Formula & Symmetry & System & Method & Remark & Result \\
\hline
CuWS$_{4}$ & #13 & - & WC & doubtful: it relaxed to a cell whose proportions differ from the given one's by over 8% & volume 17 Å³/atom \\
FeNb2S6 & Cm & +0.8% uniaxial strain along [010] & vdW-DF-C09 & - & mean electron mass 0.52 m_e \\